gaseous Ta(SH)3, name: tris(sulfanyl)tantalum by r2SCAN-D4//ωB97X-D3(BJ) (remark: a ground state's spin is unsure; the neutral has a lower form) -> singlet–triplet electronic energy gap (ET − ES) -0.08 eV
gaseous Rh(O2CH)2⁻, singlet, anion of: bis(formato)rhodium by B2GP-PLYP-D3(BJ)//ωB97X-D3(BJ) -> singlet–triplet electronic energy gap (ET − ES) 0.14 eV
gaseous RuBr4, name: ruthenium tetrabromide by PBE0-D3(BJ)//ωB97X-D3(BJ) -> singlet–triplet electronic energy gap (ET − ES) 0.22 eV, electronic energy of the quintet relative to the singlet 0.11 eV
gaseous La(SH), name: (sulfanyl)lanthanum by B2GP-PLYP-D3(BJ)//ωB97X-D3(BJ) -> singlet–triplet electronic energy gap (ET − ES) 0.13 eV
gaseous Pd(OH)⁻, singlet, anion of: hydroxopalladium by B2GP-PLYP-D3(BJ)//ωB97X-D3(BJ) -> singlet–triplet electronic energy gap (ET − ES) 0.70 eV
gaseous PtF⁻, singlet, anion of: platinum monofluoride by ωB97M-V//ωB97X-D3(BJ) -> singlet–triplet electronic energy gap (ET − ES) 0.31 eV
gaseous WOS, name: oxosulfidotungsten by B2GP-PLYP-D3(BJ)//ωB97X-D3(BJ) (remark: a ground state's spin is unsure) -> singlet–triplet electronic energy gap (ET − ES) 0.04 eV
gaseous HfH(NMe2), name: (dimethylamido)hydridohafnium by B2GP-PLYP-D3(BJ)//ωB97X-D3(BJ) (remark: the spin-orbit correction may lower a closed shell slightly too much) -> singlet–triplet electronic energy gap (ET − ES) 0.50 eV